MgZnNiF6 (#163)
functional: r²SCAN+U
isochoric specific heat at 298 K: 0.714 J/(g K)

Cu2HfTeSeS (#12)
functional: DFT (r2SCAN)
isochoric specific heat at 298 K: 0.260 J/(g K)

LaMgB3O7 (#67)
functional: DFT (r2SCAN)
isochoric specific heat at 298 K: 0.554 J/(g K)

AgZn2BO4 (#121)
functional: DFT (r2SCAN)
isochoric specific heat at 298 K: 0.456 J/(g K)